crystal; space group; case; experiment; method; remark; result
CoNiSi2; Pmn21; -; -; DFT-PBEsol; -; density of states within about 0.2 eV of the Fermi energy 0.361 states/eV per atom
Fe₂PCl; -; nanosheet, -1% uniaxial strain along a shortest lattice vector; -; DFT-PBEsol; doubtful: the cells may differ in a second way, such as a distortion that only some of them made, so their differences needn't come from the stated change; "density of states within about 0.2 eV of the Fermi energy 0.731 states/eV per atom; spin polarisation in the vicinity of the Fermi level -7.40 %; largest local magnetic moment (spin contribution) 2.141 Bohr magnetons; energy relative to the unstrained structure -2.419 meV/atom; uniaxial stress as force per unit width (positive for tension) 1.196 N/m"
fluorite-type NiSi₂; -; -; -; r2SCAN+rVV10; -; "density of states within about 0.2 eV of the Fermi energy 0.271 states/eV per atom; avg. Fermi velocity vF 6.706 10⁵ m/s"
NaCl-type YS; -; -; melting point = 2060 °C; DFT-PBEsol; -; "density of states within about 0.2 eV of the Fermi energy 0.443 states/eV per atom; avg. Fermi velocity vF 8.954 10⁵ m/s; melting temperature 2547 K"
PtTe; R3̄m; +0.5% biaxial strain in the (0001) plane; -; DFT-PBE; -; "density of states within about 0.2 eV of the Fermi energy 0.487 states/eV per atom; avg. Fermi velocity vF 7.727 10⁵ m/s"
Li₂NiCuO₄; P2/m; -; -; WC; -; density of states within about 0.2 eV of the Fermi energy 0.149 states/eV per atom
NdRh₃C; Pm3̄m; -; -; DFT-PBE; doubtful; density of states within about 0.2 eV of the Fermi energy 4.493 states/eV per atom
Ag₂CuAl; P6̄m2; at 4 GPa; -; SCAN; -; density of states within about 0.2 eV of the Fermi energy 0.201 states/eV per atom
TiSTe; -; nanosheet, -2% biaxial strain in its plane; -; RPBE; -; "density of states within about 0.2 eV of the Fermi energy 0.446 states/eV per atom; energy relative to the unstrained structure 8.594 meV/atom; mean in-plane 2D stress (positive = tensile) -1.438 N/m"
Zr₃S₄; Cmmm; -1.5% biaxial strain in the (100) plane; -; GFN1-xTB (tight binding); -; "density of states within about 0.2 eV of the Fermi energy 3.474 states/eV per atom; average of the two in-plane principal stresses (tension taken as positive) -1.336 GPa"
LiNbSe₃; P4mm; -; -; DFT-PBEsol; doubtful; density of states within about 0.2 eV of the Fermi energy 0.127 states/eV per atom
delta-TiH₂; -; -; -; DFT-PBEsol; doubtful: the average over energy may be far from the value at the Fermi level itself, and can even change the other way; density of states within about 0.2 eV of the Fermi energy 0.579 states/eV per atom
NbWSe₂S₂; P3m1; -; -; PBE+D3(BJ); -; density of states within about 0.2 eV of the Fermi energy 0.464 states/eV per atom
MgZnGeSb2; P-6m2; -; -; DFT-r2SCAN; -; density of states within about 0.2 eV of the Fermi energy 0.349 states/eV per atom
WReSe₂Te₂; P3m1; -; -; SCAN; -; density of states within about 0.2 eV of the Fermi energy 0.536 states/eV per atom
HfZr₃C₃N; R3m; +2.4% biaxial strain in the (0001) plane, other dimensions held; -; DFT-r2SCAN; -; "density of states within about 0.2 eV of the Fermi energy 0.149 states/eV per atom; energy relative to the unstrained structure 25.83 meV/atom; average of the two in-plane principal stresses (tension taken as positive) 13.16 GPa"
MoPF; P-6m2; -; -; vdW-DF; -; "density of states within about 0.2 eV of the Fermi energy 0.969 states/eV per atom; spin polarisation in the vicinity of the Fermi level 35.08 %"
CoNiGeSi; Pmc2₁; -; -; DFT-PBEsol; -; density of states within about 0.2 eV of the Fermi energy 0.367 states/eV per atom
rock-salt InN; Fm-3m; -; -; optB86b-vdW; -; "density of states within about 0.2 eV of the Fermi energy 0.013 states/eV per atom; G_VRH 99.40 GPa; E_VRH 249.3 GPa; C11 272.4 GPa; C12 117.0 GPa; C44 117.3 GPa"
Zr₂VCN₂; P3̄m1; -; -; revTPSS; doubtful; density of states within about 0.2 eV of the Fermi energy 0.445 states/eV per atom
CuO; P4₂/mmc; +3% biaxial strain in the (001) plane; -; vdW-DF-cx; -; "density of states within about 0.2 eV of the Fermi energy 0.527 states/eV per atom; avg. Fermi velocity vF 3.155 10⁵ m/s; energy relative to the unstrained structure 10.26 meV/atom; average of the two in-plane principal stresses (tension taken as positive) 5.237 GPa"
Ti₂Zr₃N₅; R3̄m; -; -; r2SCAN+rVV10+SOC; -; density of states within about 0.2 eV of the Fermi energy 0.369 states/eV per atom
LaIrP; I4₁md; -; -; DFT-r2SCAN; -; density of states within about 0.2 eV of the Fermi energy 0.584 states/eV per atom
WVSSe₃; -; nanosheet; -; DFT-r2SCAN; -; density of states within about 0.2 eV of the Fermi energy 0.596 states/eV per atom